DFT results

At the r2SCAN+rVV10 level, the band of the twist of CH2 bonded to C and N (mixed with the wag of CH2 bonded to C and N; the higher in wavenumber of 2 such; one mode per cell) at the reacting site after the step O-H* + Hf(NEtMe)4 → O-Hf(NEtMe)3* + HNEtMe on 2×1-reconstructed (100) face of germanium with each row consisting of identically oriented OH–Ge–Ge–H dimers (cell covering 1.3 square nanometres) (remark: the product may have lower forms) shows a harmonic frequency ω of 1332 cm-1. According to r2SCAN+rVV10, the band of the Ru-C stretch of CH2 bonded to C and three Ru (mixed with the skeletal bend at Ru bonded to C and 9 Ru; one mode per cell) at the reacting site before the step Et* + H* → C2H6 (earlier: C2H6 dissociates at a bond to H) on Ru(0001) (clean) (cell covering 1.0 square nanometres) (remark: such values missed their lab check in r2SCAN+rVV10) has a harmonic frequency ω of 374 cm-1 and a harmonic vibrational frequency upon H-to-D isotopic substitution of 351 cm-1. At the r2SCAN+rVV10 level, a gain peak (mostly the symmetric C-H stretch of CH3 bonded to N) in the infrared difference spectrum (after less before, reacting groups only, field normal to the surface, 20 cm-1 line width) of the step Hf(NEtMe)4 → Hf(NEtMe)3* + NEtMe* on bare α-quartz SiO2(0001), closed by siloxane bridges (cell covering 1.4 square nanometres) (remark: such values missed their lab check in r2SCAN+rVV10; the product may have lower forms) shows a harmonic frequency ω of 2925 cm-1. According to r2SCAN, O_N-Ge_Ga in wurtzite GaN (charge 0, Cs symmetry, local vibrational mode: the only one, in a phonon gap) (remark: its lab check passed, but had no case like this) has a harmonic frequency ω of 355 cm-1 and a harmonic frequency ω with the defect oxygen atom labeled as ¹⁸O instead of ¹⁶O of 352 cm-1. According to RPBE at r2SCAN's lattice, interstitial C in beta-Si3N4 (space group P63/m) (charge +1, C1 symmetry, local vibrational mode: the highest of 2, mainly a stretch of N-C) has a harmonic frequency ω of 1343 cm-1. According to ωB97X-D3(BJ), gaseous SiHCl2⁻ (singlet, anion of: dichlorosilyl radical) has a harmonic frequency ω_1 (of 6 modes, lowest first) of 157 cm-1, a harmonic frequency ω_2 (of 6 modes, lowest first) of 385 cm-1, a harmonic frequency ω_3 (of 6 modes, lowest first) of 411 cm-1, a harmonic frequency ω_4 (of 6 modes, lowest first) of 766 cm-1, a harmonic frequency ω_5 (of 6 modes, lowest first) of 768 cm-1 and a harmonic frequency ω_6 (of 6 modes, lowest first) of 1974 cm-1. According to r2SCAN, Na_i-B_Si in diamond cubic Si (charge 0, C3v symmetry, local vibrational mode: the highest of 2) has a harmonic frequency ω of 681 cm-1, a harmonic mode frequency ω (64-site supercell, Brillouin zone sampled at one point) of 686 cm-1, a harmonic local-mode frequency with boron-10 substituted for the defect's boron-11 atom of 710 cm-1 and a harmonic LVM frequency ω with one ³⁰Si instead of ²⁸Si at a distance of 2.07 Å from the defect B atom of 679 cm-1. According to RPBE at r2SCAN's lattice, C_O-Al_In in cubic In2O3 (charge +2, C1 symmetry, local vibrational mode: the 3rd highest of 7) (remark: its lab check passed, but had no case like this; the structure may be metastable in r2SCAN) has a harmonic frequency ω of 796 cm-1. According to PBEsol, the band of the Hf-Cl stretch of Cl bonded to Hf (one mode per cell) at the reacting site after the step O-H* + O-HfCl3* → (O)2HfCl2* + HCl (earlier: HfCl4 binds at O-H and loses Cl as HCl) on hydroxylated alpha-Al2O3 (0001) carrying 15.3 × 10¹⁴ bridging OH/cm² (cell covering 1.4 square nanometres) (remark: such values missed their lab check in r2SCAN+rVV10; the product may have lower forms; less sure, as it couples to atoms that were held) has a harmonic frequency ω of 327 cm-1. At the r2SCAN level, Si_Ga-Li_Zn in monoclinic ZnGaInO4 (space group P2/m, no. 10) (Ga and Zn ordered in rows, charge 0, C1 symmetry, local vibrational mode: the 2nd highest of 4) (remark: its lab check passed, but had no case like this) shows a harmonic frequency ω of 873 cm-1, a wavenumber ν̃ in the harmonic approximation (Si-30 replacing Si-28 on the defect's Si site) of 862 cm-1 and a harmonic LVM frequency with one ¹⁶O located 1.64 Å from the defect Si replaced by ¹⁸O of 856 cm-1. According to RPBE at r2SCAN's lattice, H_i-N_O in zircon-type HfSiO4 (charge +2, C1 symmetry, local vibrational mode: the 2nd highest of 4, a bend or wag of H across its bond to N) has a harmonic frequency ω of 1383 cm-1. According to ωB97X-D3(BJ), gaseous NHBr2 (name: dibromoamine) has a harmonic frequency ω_1 (of 6 modes, lowest first) of 185 cm-1, a harmonic frequency ω_2 (of 6 modes, lowest first) of 561 cm-1, a harmonic frequency ω_3 (of 6 modes, lowest first) of 696 cm-1, a harmonic frequency ω_4 (of 6 modes, lowest first) of 947 cm-1, a harmonic frequency ω_5 (of 6 modes, lowest first) of 1311 cm-1 and a harmonic frequency ω_6 (of 6 modes, lowest first) of 3520 cm-1. According to ωB97X-D3(BJ), gaseous PO2⁻ (singlet, anion of: phosphorus dioxide) has a harmonic frequency ω_1 (of 3 modes, lowest first) of 470 cm-1, a harmonic frequency ω_2 (of 3 modes, lowest first) of 1103 cm-1 and a harmonic frequency ω_3 (of 3 modes, lowest first) of 1252 cm-1. According to r2SCAN+rVV10, a gain peak (mostly the antisymmetric deformation of CH3 bonded to Si) in the infrared difference spectrum (after less before, reacting groups only, field normal to the surface, 20 cm-1 line width) of the step O-H* + SiMe3(NMe2) → O-SiMe3* + HNMe2 on hydroxylated m-HfO2(001) (7.6 μ-OH per nm²) (cell covering 1.1 square nanometres) (remark: such values missed their lab check in r2SCAN+rVV10; the product may have lower forms) has a harmonic frequency ω of 1465 cm-1. At the r2SCAN level, C on O's site next to Ti on Ga's site in β-Ga2O3 (space group C2/m) (charge -1, at a 4-fold site of O and a 6-fold site of Ga, C1 symmetry, local vibrational mode: the only one) (remark: its lab check passed, but had no case like this) shows a harmonic frequency ω of 930 cm-1 and a harmonic frequency with ¹³C substituted for ¹²C at the defect C atom of 899 cm-1. At the PBEsol at r2SCAN's lattice level, F on O's site next to interstitial H in HfZrO4 (space group Pc) (polar orthorhombic phase, Hf and Zr in alternate (001) planes, charge -2, at a 3-fold site of O, C1 symmetry, local vibrational mode: the highest of 3) shows a harmonic mode frequency ω (96-site supercell, Brillouin zone sampled at one point) of 1677 cm-1. At the ωB97X-D3(BJ) level, gaseous RuO3⁺ (doublet, cation of: ruthenium trioxide) shows a harmonic frequency ω_1 (of 6 modes, lowest first) of 212 cm-1, a harmonic frequency ω_2 (of 6 modes, lowest first) of 342 cm-1, a harmonic frequency ω_3 (of 6 modes, lowest first) of 343 cm-1, a harmonic frequency ω_4 (of 6 modes, lowest first) of 1030 cm-1, a harmonic frequency ω_5 (of 6 modes, lowest first) of 1030 cm-1 and a harmonic frequency ω_6 (of 6 modes, lowest first) of 1070 cm-1. According to RPBE at r2SCAN's lattice, a H_i center in rutile GeO2 (charge +1, Cs symmetry, local vibrational mode: the 3rd highest of 4, a bend or wag of H across its bond to O) has a harmonic frequency ω of 959 cm-1. At the PBEsol level, the band of the bend of OH bonded to three La (the 3rd highest in wavenumber of 6 such; one mode per cell) on hydroxylated hexagonal La2O3(0001) surface with 10.0 OH/nm² (cell covering 1.2 square nanometres) (remark: such values missed their lab check in r2SCAN+rVV10; one of several forms of this termination) shows a harmonic frequency ω of 842 cm-1. According to ωB97X-D3(BJ), gaseous SiHF⁺ (doublet, cation of: fluorosilylene) has a harmonic frequency ω_1 (of 3 modes, lowest first) of 672 cm-1, a harmonic frequency ω_2 (of 3 modes, lowest first) of 1035 cm-1 and a harmonic frequency ω_3 (of 3 modes, lowest first) of 2019 cm-1. According to ωB97X-D3(BJ), gaseous IrF2Cl⁺ (quartet, cation of: chlorodifluoroiridium) (remark: a ground state's spin is unsure) has a harmonic frequency ω_1 (of 6 modes, lowest first) of 150 cm-1, a harmonic frequency ω_2 (of 6 modes, lowest first) of 185 cm-1, a harmonic frequency ω_3 (of 6 modes, lowest first) of 201 cm-1, a harmonic frequency ω_4 (of 6 modes, lowest first) of 493 cm-1, a harmonic frequency ω_5 (of 6 modes, lowest first) of 762 cm-1 and a harmonic frequency ω_6 (of 6 modes, lowest first) of 774 cm-1. According to RPBE at r2SCAN's lattice, B on Si's site next to a vacancy of Si in zinc-blende SiGe (space group F-43m) (an ordered alloy, charge -1, Cs symmetry, local vibrational mode: the 2nd highest of 3) (remark: another spin is lower in r2SCAN) has a harmonic mode frequency ω (64-site supercell, Brillouin zone sampled at one point) of 555 cm-1. According to ωB97X-D3(BJ), gaseous BHFCl (name: chlorofluoroborane) has a harmonic frequency ω_1 (of 6 modes, lowest first) of 397 cm-1, a harmonic frequency ω_2 (of 6 modes, lowest first) of 822 cm-1, a harmonic frequency ω_3 (of 6 modes, lowest first) of 861 cm-1, a harmonic frequency ω_4 (of 6 modes, lowest first) of 1103 cm-1, a harmonic frequency ω_5 (of 6 modes, lowest first) of 1325 cm-1 and a harmonic frequency ω_6 (of 6 modes, lowest first) of 2705 cm-1. According to r2SCAN+rVV10, the band of the twist of SiH2 bonded to two Si (mixed with the wag of SiH2 bonded to two Si; rock of SiH3 bonded to Si; one mode per cell) at the reacting site after the step Si2H6(g) → Si2H5* + H* (at the two atoms of one dimer (bare Si and bare Si)) on clean Si0.25Ge0.75(001)-2×1 (2.5 nm² cell) (remark: the product may have lower forms) has a harmonic frequency ω of 677 cm-1.